DFT results

Compound  Symmetry  System  Functional  Calculated E$_{g}$ [eV]
Ru6 Ta1 Ti5  Cmmm  (100) in-plane biaxial strain of -1%  vdW-DF2  0.0